First-principles data

Q: What does r²SCAN give for orthorhombic Al<sub>3</sub>BaIr [Imma, no. 74]?
A: The electronic DOS at the Fermi energy is 0.23 per eV per atom.

Q: What does r²SCAN give for Mg5RuZn6 [Cmmm]?
A: The electronic DOS at the Fermi energy is 0.32 per eV per atom.

Task: estimate the r²SCAN result for orthorhombic BaZn<sub>2</sub> [Imma, no. 74].
Answer: electronic DOS at the Fermi energy 0.54 per eV per atom

Task: estimate the r²SCAN result for tetragonal Au<sub>2</sub>InY<sub>2</sub> [P4/mbm, no. 127].
Answer: electronic DOS at the Fermi energy 0.63 per eV per atom

Q: What does r²SCAN give for rhombohedral Au<sub>2</sub>GeIn [R-3m, no. 166]?
A: The electronic DOS at the Fermi energy is 0.40 per eV per atom.

Task: estimate the r²SCAN result for monoclinic Fe<sub>6</sub>Mn<sub>6</sub>Zr [Cm, no. 8].
Answer: electronic DOS at the Fermi energy 0.52 per eV per atom

Task: estimate the r²SCAN result for tetragonal FeGa<sub>2</sub>Ru<sub>4</sub>Zn [P4/mmm, no. 123].
Answer: electronic DOS at the Fermi energy 0.88 per eV per atom

Q: What does r²SCAN give for stage-1 C<sub>8</sub>Rb?
A: The electronic DOS at the Fermi energy is 0.20 per eV per atom.